crystal & symmetry & case & method & remark & Fermi contact term for ⁶⁹Ga [MHz] & axial hyperfine coupling constant b of ⁶⁹Ga (with A∥ = a + 2b) [MHz] \\
\hline
gallium nitride & - & Sc–N complex (Sc$_{\mathrm{Ga}}$–N$_{\mathrm{i}}$), charge +2, spin 1/2, about Cs symmetry, nucleus: Ga with 4 N at 1.94 to 1.96 Å, 3.57 Å from the atom with the most spin & HSE06 & the isotropic part lacks core polarization & -6.11 & -0.29 \\
β-Ga2O3 & C2/m & N on O's site next to S on O's site, charge 0, spin 1/2, on the O site with 3 Ga at a mean 1.91 Å and the O site with 3 Ga at a mean 1.87 Å, about C1 symmetry, nucleus: Ga with 4 O at 1.83 to 1.86 Å, 3.29 Å from the atom with the most spin & HSE06 & this charge is never the stable one; the isotropic part lacks core polarization & -8.26 & 0.39 \\